Calculated properties

SnSiC2 (P3m1, trigonal)
functional: PBE
static dielectric constant: 12